Q: What does r²SCAN give for the (110) surface of WCo5Al4 (P4/mmm) (7.8 Å film)?
A: The vacuum work function is 4.84 eV.

Task: estimate the GGA-PBEsol result for TiMgO₃ (#2).
Answer: min. optical phonon freq. at Γ (imag. as negative) 138.1 cm⁻¹

Q: What does r2SCAN+D3(BJ)-ATM give for the (1 1 0) face of ScLa₄Mg₃ (#123) (13.7 Å thin film) (remark: doubtful: the cells may differ in a second way, such as a distortion that only some of them made, so their differences needn't come from the stated change)?
A: The vacuum work function is 3.03 eV.

Task: estimate the HSE06 result for N_C in Ti₂MgC (#160) (1 in every 7 substituted).
Answer: substitution energy -1.90 eV

Task: estimate the r²SCAN result for V_N⁰ in Mo₂TaCN₂ (#187) (24-site supercell).
Answer: avg. 1NN radial relaxation around the defect (+ outward, − inward) 0.007 angstrom and maximum change in position of a host atom 0.066 angstrom

Task: estimate the LDA result for a 2D form of TiP₂O₆F₂ (#164) (1 ML) (remark: doubtful: it includes the strain energy of another functional's geometry).
Answer: E_form -2.82 eV per atom

Task: estimate the r²SCAN result for a neutral Mg vacancy (site 3 of 3) in Mg6LaCu2 (P4/mmm) (72-atom cell).
Answer: density of states within about 0.4 eV of the Fermi energy 0.524 states/eV per atom

Q: What does r²SCAN give for Ir substituting for Pt in Pt2In3 (P-3m1) (1 in 12)?
A: The unit-cell edge length a is 4.556 angstrom, the c-axis lattice parameter is 5.581 angstrom, the average distance from the impurity site to the 11 nearest atoms is 2.887 angstrom and the change in cell volume per atom is -0.290 %.

Task: estimate the LDA result for the (112̄0) face of PtIrMg₄Si₂ (#187) (8.4 Å thin film) (remark: doubtful: it includes the strain energy of another functional's geometry).
Answer: specific surface energy 1.52 J/m2

Q: What does r²SCAN give for Ru substituting for Co (next to 8 Si) in MoCo3Si5 (I-4m2) (1 in 12)?
A: The substitution energy is 0.52 eV.

Q: What does r²SCAN give for Alᵢ⁰ in Al₄NAs₃ (#5) (48-site supercell)?
A: The density of states within about 0.4 eV of the Fermi energy is 0.072 states/eV per atom.

Task: estimate the GGA-PBEsol result for HfSi₂ (#15).
Answer: density of states within about 0.4 eV of the Fermi energy 0.264 states/eV per atom